{"compound": "Ni4SiHf3", "space_group": "No. 6", "method": "PBEsol", "calculated band gap [eV]": 0.0}